First-principles data

We ran r2SCAN meta-GGA on Ag4AlGa [P-1] and found that its plasma frequency ω_p is 6.58 eV, its root-mean-square Fermi velocity is 10.3 ×10⁵ m/s, its product of resistivity and mean free path is 12.4 ×10⁻¹⁶ Ω m², its minimum plasma energy ħω_p is 5.92 eV, its maximum plasma frequency is 7.06 eV and its best-axis ρλ is 11.1 ×10⁻¹⁶ Ω m².

When GaIn3Yb2 [P3m1] is calculated with r2SCAN meta-GGA, the small-sphere absorption in water over the 400–700 nm range is 9.8 μm²/μm³ and the small-sphere absorption in water over the 700–1350 nm range is 3.6 μm²/μm³.

We ran HSE06 hybrid DFT on Eu2O2S [P-3m1] and found that its calculated minimum direct energy gap is 1.79 eV.

We ran r2SCAN meta-GGA on BaAl2GeO6 [C2/c] and found that its m_e* (10° from a*) is 0.42 m0 and its electron effective mass perpendicular to that direction is 0.44 m0.

We ran r2SCAN meta-GGA on Sb3Sn3Ti10 [P-62m] and found that its total spin magnetic moment with spin-orbit coupling is 2.37 μB per formula unit.

When BiCo2GaS6 [P21/m] is calculated with r2SCAN meta-GGA, the 44 component of the elastic stiffness tensor in Voigt notation is 41.6 GPa, the 55 component of the elastic stiffness tensor in Voigt notation is 22.9 GPa, the 66 component of the elastic stiffness tensor in Voigt notation is 39.5 GPa, the 15 component of the elastic stiffness tensor in Voigt notation is -0.4 GPa, the 25 component of the elastic stiffness tensor in Voigt notation is -2.8 GPa and the 35 component of the elastic stiffness tensor in Voigt notation is -14.3 GPa.

We ran HSE06 hybrid DFT on Sr2Cu2AsP [P-6m2] and found that its calculated electronic band gap is 0.41 eV.

We ran HSE06 hybrid DFT on C11H14BrNO2 [P-1] and found that its calculated minimum direct energy gap is 4.69 eV and its calculated band gap in the presence of spin-orbit coupling is 4.69 eV.

We ran r2SCAN meta-GGA on Cu4Sc3Zr [P4/mmm] and found that its scandium 3d occupation number per atom is 1.9, its E_F-referenced center of mass of the occupied Sc 3d partial DOS is -1.94 eV, its zirconium 4d occupation number per atom is 3.3, its E_F-referenced center of mass of the occupied Zr 4d partial DOS is -1.96 eV, its copper 3d occupation number per atom is 9.7 and its E_F-referenced center of mass of the occupied Cu 3d partial DOS is -3.38 eV.

When AuPt4Sb3Sr2 [P-4m2] is calculated with r2SCAN meta-GGA, the Fermi-level DOS including spin-orbit effects is 0.39 per eV per atom.

We ran r2SCAN meta-GGA on Ag2Cu3Zn4 [C2/m] and found that its electric field gradient V_zz at Ag is 2.49 ×10²¹ V/m² and its EFG asymmetry (Ag) is 0.49.

We ran r2SCAN meta-GGA on Mo7V [R-3m] and found that its R at λ = 450 nm is 58 %, its R at λ = 550 nm is 58 %, its R at λ = 633 nm is 60 % and its R at λ = 650 nm is 61 %.

We ran r2SCAN meta-GGA on Ca2Cu2SbP [P-6m2] and found that its small-sphere absorption in water over the 400–700 nm range is 11 μm²/μm³ and its small-sphere absorption in water over the 700–1350 nm range is 0.32 μm²/μm³.

When NaAsF6 [Fm-3m] is calculated with r2SCAN shifted to the HSE06 gap, the refractive index in the long-wavelength limit is 1.32, the high-frequency relative permittivity is 1.73, the index of refraction at 589 nm is 1.32, the Abbe value is 100, the direct optical absorption onset E_onset at 1 μm⁻¹ is 8.96 eV and the calculated onset energy in excess of the band gap E_g is 0.84 eV.

We ran r2SCAN meta-GGA on O6SnTiZr [P42nm] and found that its heat of formation is -2.92 eV per atom.

When C3CrY3 [Cmcm] is calculated with r2SCAN meta-GGA, the net magnetic moment μ is 0.08 Bohr magnetons per atom.